formula & symmetry & functional & result \\
\hline
Li4Cu3AcF12 & Im-3 & r²SCAN+U & volume 11 Å³ per atom \\
YAu & Cmcm & r²SCAN & yttrium 4d density of states at the Fermi energy per eV per yttrium atom 0.98; gold 5d density of states at the Fermi energy per eV per gold atom 0.042 \\
ordered Na$_{1.5}$Li$_{0.5}$TiF$_6$ & P-42$_1$c & r²SCAN & hole effective mass in the ab plane 32 m_0 \\
Sr$_4$Pd$_5$As$_5$ & Cmcm & r²SCAN & Pd 4d PDOS per atom integrated over occupied states 9.4; occupied Pd 4d band centre relative to E$_F$ -2.97 eV; As 4s PDOS per atom integrated over occupied states 1.7; occupied As 4s band centre relative to E$_F$ -11.16 eV; As 4p PDOS per atom integrated over occupied states 4.0; occupied As 4p band centre relative to E$_F$ -3.07 eV \\
Mn$_2$PuSe$_4$ & Cmcm & r²SCAN & manganese 3d density of states at the Fermi energy per eV per manganese atom 0.22; plutonium 6d density of states at the Fermi energy per eV per plutonium atom 0.15; plutonium 5f density of states at the Fermi energy per eV per plutonium atom 1.22; selenium 4p density of states at the Fermi energy per eV per selenium atom 0.35 \\
LuNi$_4$Cd & F-43m & r²SCAN & volume 14 Å³ per atom \\
Na$_3$Ag$_3$CdBr$_8$ & R-3m & r²SCAN+rVV10 shifted to the HSE06 gap & long-wavelength index of refraction 1.91; clamped-ion dielectric permittivity ε(∞) 3.65; real refractive index (589 nm) 1.96; optical birefringence (λ → ∞) 0.019; birefringence Δn at 589 nm 0.022; Abbe number V$_d$ 29 \\
KMnPu$_2$Se$_4$ & Cmcm & r²SCAN+rVV10 & local magnetic moment on Mn -4.08 μ_B; local magnetic moment on Pu 5.00 μ_B \\